r2SCAN+U+rVV10 run on WTiCa2O6 [P2_1/c] finished: density = 5.87 g/cm³, energy above competing phases = 39 meV/atom
r2SCAN+U run on MnNaSi2O6 clinopyroxene (remark: without scattering by spins) finished: lattice thermal conductivity along a at 300 K by the Boltzmann equation in r2SCAN+U = 6.98 W/(m K), lattice thermal conductivity along b at 300 K by the Boltzmann equation in r2SCAN+U = 7.29 W/(m K), lattice thermal conductivity along c at 300 K by the Boltzmann equation in r2SCAN+U = 10.19 W/(m K), lattice thermal conductivity in its best direction at 300 K by the Boltzmann equation in r2SCAN+U = 10.27 W/(m K), mean lattice thermal conductivity with one isotope of each element at 300 K by the Boltzmann equation in r2SCAN+U = 7.99 W/(m K)
r2SCAN+U run on spinel CdFe2O4 [Fd-3m] finished: magnetic moment = 0.00 μB/atom
r2SCAN run on InKSe2 [I-42d] finished: formation energy = -1.08 eV/atom
r2SCAN+rVV10 run on 1T-GeTe2 [P-3m1] finished: density = 6.39 g/cm³, energy above competing phases = 128 meV/atom, cohesive energy = 2.92 eV/atom, states at Fermi level = 0.61 per eV per atom
Boltzmann equation in r2SCAN+U run on MnNdO4 [I4_1/amd] (remark: without scattering by spins) finished: ratio of the best direction's lattice thermal conductivity to the worst's at 300 K by the Boltzmann equation in r2SCAN+U = 1.36, lattice thermal conductivity in its worst direction at 300 K by the Boltzmann equation in r2SCAN+U = 8.46 W/(m K), mean lattice thermal conductivity in r2SCAN+U at 300 K = 9.48 W/(m K)
r2SCAN+U run on TiCrLaCaO6 (0 0 1) [Pc] finished: surface energy = 1.43 J/m2
r2SCAN+rVV10 run on InMgSr3 [Cmcm] finished: width of the hyperbolic range of photon energy = 0.00 eV, chroma C* = 5, lightness L* = 77, redness a* = 4, yellowness b* = -3, least plasma energy over polarisations = 2.34 eV